compound & symmetry & case & method & remark & formation energy [eV] \\
\hline
SrCaO2 & P4/mmm & neutral O vacancy (next to 4 Ca and 2 Sr), 32-atom cell, from the pure elements & r2SCAN+D4 & - & 7.0 \\
RbMg$_{4}$Bi$_{3}$ & P4/mmm, no. 123 & neutral Vac$_{\mathrm{Rb}}$, relative to the pure elements, supercell of 32 atoms & optB86b-vdW & doubtful: it includes the strain energy of another functional's geometry & 2.4 \\
Mg3MoO6 & R3 & neutral Mo vacancy, 70-atom cell, from the pure elements & DFT-LDA & doubtful: it includes the strain energy of another functional's geometry & 17.4 \\
ScPt$_{5}$Si & P4/mmm, no. 123 & neutral Vac$_{\mathrm{Pt}}$ (11-fold site), relative to the pure elements, supercell of 28 atoms & MACE-MPA-0 (machine-learned potential) & - & 1.7 \\
ordered In$_{0.5}$Al$_{0.5}$N & P3m1, no. 156 & neutral Vac$_{\mathrm{N}}$ (next to 3 Al and 1 In), relative to the pure elements, supercell of 36 atoms & r2SCAN+D3(BJ) & doubtful: it includes the strain energy of another functional's geometry & 4.5 \\
FrRuF$_{6}$ & R-3m, no. 166 & neutral Vac$_{\mathrm{F}}$, relative to the pure elements, supercell of 24 atoms & HSE06 hybrid DFT & - & 3.3 \\
LiPtIn$_{2}$ & Fm-3m, no. 225 & neutral Vac$_{\mathrm{Li}}$, relative to the pure elements, supercell of 32 atoms & DFT (PBEsol) & doubtful & 0.5 \\
GaAlS$_{3}$ & R32, no. 155 & neutral Al$_{\mathrm{i}}$, relative to the pure elements, supercell of 70 atoms & optB88-vdW & doubtful: it includes the strain energy of another functional's geometry & 1.1 \\
ordered Mg$_{0.375}$Cd$_{0.25}$Zn$_{0.375}$O & P3m1, no. 156 & neutral Vac$_{\mathrm{Zn}}$ (site 2 of 3), relative to the pure elements, supercell of 48 atoms & vdW-DF2 & doubtful: it includes the strain energy of another functional's geometry & 5.6 \\
Sr$_{2}$Pt$_{4}$Al$_{3}$Si & C222, no. 21 & neutral Si$_{\mathrm{i}}$, relative to the pure elements, supercell of 30 atoms & PET-MAD-S 1.6 (machine-learned potential) & - & 1.7 \\
MoPt$_{2}$SiGe$_{2}$ & Pmc2$_{1}$, no. 26 & neutral C$_{\mathrm{i}}$, relative to the pure elements, supercell of 24 atoms & r2SCAN+rVV10 & doubtful: it includes the strain energy of another functional's geometry & 2.3 \\
Fe$_{4}$ZnGaC$_{2}$ & P-6m2, no. 187 & neutral Fe$_{\mathrm{Zn}}$, relative to the pure elements, supercell of 32 atoms & OFR2 & doubtful: it includes the strain energy of another functional's geometry & 0.5 \\
Zn3Sn2O7 & Cmc21 & neutral Sn vacancy, 48-atom cell, from the pure elements & DFT (PBEsol) & - & 10.2 \\
Cd4SSe3 & Pm & neutral Cd interstitial, 32-atom cell, from the pure elements & r2SCAN meta-GGA & - & 2.1 \\
Ti$_{8}$CO$_{4}$ & P-4m2, no. 115 & neutral Vac$_{\mathrm{Ti}}$ (next to 4 O), relative to the pure elements, supercell of 26 atoms & HSE06 hybrid DFT & doubtful: it includes the strain energy of another functional's geometry & 1.2 \\
Ti$_{4}$VPd$_{3}$ & P4/mmm, no. 123 & neutral Va$_{\mathrm{Ti}}$ (next to 8 Pd and 4 Ti), relative to the pure elements, supercell of 32 atoms & PET-OMat-S (machine-learned potential) & - & 1.6 \\
ordered Ba$_{0.5}$Sr$_{0.5}$Zn & R3m, no. 160 & neutral Ba$_{\mathrm{Sr}}$, relative to the pure elements, supercell of 28 atoms & MACE-MPA-0 (machine-learned potential) & - & 0.0 \\
Ba$_{2}$CuGe$_{3}$ & Fmmm, no. 69 & neutral Vac$_{\mathrm{Ba}}$ (next to 4 Cu and 8 Ge), relative to the pure elements, supercell of 24 atoms & PET-MAD-S 1.6 (machine-learned potential) & - & 3.2 \\
Nb$_{3}$Mo$_{3}$SnGe & R3, no. 146 & neutral N$_{\mathrm{i}}$, relative to the pure elements, supercell of 32 atoms & r2SCAN+SOC & doubtful: it includes the strain energy of another functional's geometry & 0.7 \\
Y3FeAl3Sn2 & P-62m & neutral Fe-on-Sn antisite, 27-atom cell, from the pure elements & SOGGA & doubtful: it includes the strain energy of another functional's geometry & 3.3 \\
TaMoSe$_{3}$Te & Pmm2, no. 25 & neutral Vac$_{\mathrm{Mo}}$ (next to 4 Se and 2 Te), relative to the pure elements, supercell of 24 atoms & rVV10 & doubtful: the cells may differ in a second way, such as a distortion that only some of them made, so their differences needn't come from the stated change & 2.3 \\
HfCo$_{3}$Al$_{2}$ & P-3m1, no. 164 & neutral Hf$_{\mathrm{Al}}$ (next to 3 Al, 8 Co and 3 Hf), relative to the pure elements, supercell of 36 atoms & HSE06 hybrid DFT & doubtful: it includes the strain energy of another functional's geometry & 0.4 \\
Ta$_{6}$CoSn$_{2}$ & P31m, no. 157 & neutral H$_{\mathrm{i}}$, relative to the pure elements, supercell of 27 atoms & SG4 & doubtful: it includes the strain energy of another functional's geometry & -0.2 \\
SnGe4Si9 & R3m & neutral Si-on-Ge antisite (next to 1 Si and 3 Sn), 42-atom cell, from the pure elements & r2SCAN-L & doubtful: it includes the strain energy of another functional's geometry & 0.0 \\
Ba$_{2}$SnBi$_{2}$ & P4/mbm, no. 127 & neutral Vac$_{\mathrm{Ba}}$, relative to the pure elements, supercell of 30 atoms & BEEF-vdW & doubtful: it includes the strain energy of another functional's geometry & 2.2 \\
ScHfPtPd & F-43m, no. 216 & neutral Vac$_{\mathrm{Pd}}$, relative to the pure elements, supercell of 32 atoms & r2SCAN+SOC & doubtful: it includes the strain energy of another functional's geometry & 1.7 \\
MgPd$_{4}$In$_{3}$ & I4/mmm, no. 139 & neutral Vac$_{\mathrm{Mg}}$, relative to the pure elements, supercell of 32 atoms & r2SCAN meta-GGA & - & 2.2 \\
HfPdSi & Pnma & neutral H interstitial, 24-atom cell, from the pure elements & SCAN+rVV10 & doubtful: it includes the strain energy of another functional's geometry & 0.2 \\
FePt$_{3}$ & P6$_{3}$/mmc, no. 194 & neutral H$_{\mathrm{i}}$, 24-atom host supercell, Pt-rich regime & WC & doubtful: it includes the strain energy of another functional's geometry & 0.2 \\
AuInSn & P6$_{3}$mc, no. 186 & neutral Vac$_{\mathrm{Sn}}$, relative to the pure elements, supercell of 24 atoms & HSE06 hybrid DFT & doubtful: it includes the strain energy of another functional's geometry & 0.8 \\
NiCu5Al4 & Cm & neutral Al vacancy (next to 2 Al, 8 Cu and 1 Ni), 30-atom cell, from the pure elements & PET-OMAD-S (machine-learned potential) & - & 2.2 \\
FeAl$_{2}$B$_{2}$ & P4/mbm, no. 127 & neutral Vac$_{\mathrm{Al}}$, relative to the pure elements, supercell of 40 atoms & SevenNet-l3i5 (machine-learned potential) & - & 1.7 \\